We ran HSE on a neutral O vacancy in CoPdO3 in R-3 (40-atom cell) and found that its density of states within about 0.4 eV of the Fermi energy is 0.422 states/eV per atom.
When Co2Pt2Ni3 in R-3m is calculated with r²SCAN, the unit-cell parameter a is 2.618 Å, the unit-cell parameter c is 43.66 Å, the calculated density is 13.16 g/cc, the mean nearest-neighbour distance is 2.500 Å and the minimum atomic pair distance r_min is 2.423 Å.
We ran GGA-PBEsol on a (100) slab of ZnIn8 in I4/mmm (9.9-Å-thick slab) and found that its calculated bandgap energy is 0.00 eV.
When Sc on the In site (ScIn) in InSb-I (on 1 of 16 sublattice sites) is calculated with HISS, the calculated largest gap near EF is 0.941 eV and the calculated HOMO-LUMO gap is 0.941 eV. In experiments on undoped InSb (zincblende, F-43m), the band gap is 0.17 eV (300 K).
We ran LDA on the (111) surface of Ti6CSb2 in Fm-3m (9.6 Å film) and found that its E_vac − EF is 3.81 eV.
When Ti on the Sb site (TiSb) in LiTl2SbCl6 in C2/m (on 1 of 4 sublattice sites) is calculated with GGA-PBEsol, the substitution energy E_sub is -2.96 eV.
We ran mTASK on neutral interstitial H (H_i) in Pt4Pd4Bi in I4/mmm (supercell of 27 atoms) and found that its density of states within about 0.4 eV of the Fermi energy is 0.834 states/eV per atom.
We ran HSE on Zn on the Nb site (ZnNb) (12-fold site) in Nb5Te4 in I4/m (on 1 of 25 sublattice sites) and found that its density of states within about 0.4 eV of the Fermi energy is 0.312 states/eV per atom.
We ran r²SCAN on the (001) surface of TaNi in P4/nmm (17.3 Å film) and found that its surface energy is 3.49 J/m^2.
When Se on the S site (SeS) (next to 1 Ag, 3 Ba and 2 Bi) in Ba2Ag5BiS6 in C2/m (on 1 of 18 sublattice sites) is calculated with PBEsol+D3(BJ) (remark: doubtful: it includes the strain energy of another functional's geometry), the substitution energy E_sub is 0.44 eV.
We ran GGA-PBEsol on a (010) slab of InGaSe3 in Cc (17.9-Å-thick slab) and found that its ionization energy is 5.77 eV.
We ran HSE on a (11-20) slab of IrCu3 in R-3m (6.5-Å-thick slab) and found that its density of states within about 0.2 eV of the Fermi energy is 0.408 states/eV per atom.
When P on the S site (PS) (site 1 of 3) in a sheet of ZrSnTeS3 (on 1 of 18 sublattice sites) is calculated with GGA-PBEsol, the substitution energy E_sub is 2.15 eV.
When a (100) slab of Co2NiAl in I-4m2 (3.6-Å-thick slab) is calculated with HSE (remark: doubtful: it includes the strain energy of another functional's geometry), the surface energy is 1.94 J/m^2.
We ran r²SCAN on Ge on the Ga site (GeGa) (site 2 of 3) in U3Ga5 in Cmmm (with 5% germanium) and found that its density of states within about 0.4 eV of the Fermi energy is 1.408 states/eV per atom.
When a (10-10) slab of HfN in P6_3/mmc (8.1-Å-thick slab) is calculated with r²SCAN, the E_vac − EF is 3.94 eV. Measurements on HfN (Fm-3m) find a work function of 3.7 eV.
We ran HSE on Zn substituting for Li (site 2 of 2) in Li6CoO4 in P42/nmc (1 in 24) and found that its unit-cell parameter a is 6.567 Å, its unit-cell parameter c is 4.652 Å, its average of the 4 shortest interatomic distances from the doping site is 2.003 Å and its relative change in mean atomic volume is 3.036 %.
When BaW4O12 in Im-3m is calculated with GGA-PBEsol, the density of states within about 0.4 eV of the Fermi energy is 0.161 states/eV per atom.
When the (11-20) surface of Hf2TiVN4 in R-3m (4.6 Å film) is calculated with GGA-PBEsol, the surface energy is 2.91 J/m^2.
When a neutral Sr vacancy (VSr) in Sr2CaMoN4 in Pmn2_1 (supercell of 32 atoms) is calculated with HSEsol, the calculated largest gap near EF is 2.091 eV, the calculated HOMO-LUMO gap is 0.207 eV, the total spin moment per cell is 2 Bohr magnetons and the highest spin magnetic moment among all atomic sites is 0.446 Bohr magnetons.
We ran HISS on a (010) slab of WAlO4 in P2_1/c (9.0-Å-thick slab) (remark: doubtful: it includes the strain energy of another functional's geometry) and found that its surface energy is 1.02 J/m^2.
When N on the C site (NC) (site 2 of 4) in NbTi5C6 in P2/m (on 1 of 24 sublattice sites) is calculated with HSE, the substitution energy E_sub is -1.86 eV.
We ran r²SCAN on a (010) slab of La5YAs6 in C2/m (19.3-Å-thick slab) and found that its density of states within about 0.2 eV of the Fermi energy is 0.130 states/eV per atom.
When a (100) slab of Pb4SnS5 in C2/m (12.0-Å-thick slab) is calculated with WC (remark: doubtful: it includes the strain energy of another functional's geometry), the surface energy is 0.61 J/m^2.
When a (010) slab of CaWO4 in P2/c (11.5-Å-thick slab) is calculated with HSE, the surface energy is 0.35 J/m^2.
We ran AM05 on InGaAl8As8Sb2 in Pm and found that its calculated bandgap energy is 0.47 eV.
When a neutral Se vacancy (site 2 of 2) in Mo4SSe2Te5 in P3m1 (36-atom cell) is calculated with HSE, the calculated HOMO-LUMO gap is 0.000 eV.
We ran GGA-PBEsol on the (010) surface of YbF3 in Pnma (10.1 Å film) and found that its E_vac − EF is 8.30 eV.
We ran GGA-PBEsol on Sb on the Se site (SbSe) in Ge3SSeTe in Cm (on 1 of 4 sublattice sites) and found that its calculated HOMO-LUMO gap is 0.000 eV.
We ran GGA-PBEsol on neutral interstitial Li (Li_i) in LiSnS2 in R-3m (supercell of 28 atoms) and found that its density of states within about 0.4 eV of the Fermi energy is 0.289 states/eV per atom.
When H2HgNCl in Pmma is calculated with LDA, the calculated bandgap energy is 2.46 eV.
When a neutral Pt antisite on the S site (PtS) (next to 3 Sn) in Sn3PtS8 in R-3m (supercell of 24 atoms) is calculated with r2SCAN+D3(BJ), the mean outward relaxation of the nearest neighbours around the defect is -0.106 Å and the maximum atomic displacement in the host lattice is 0.166 Å.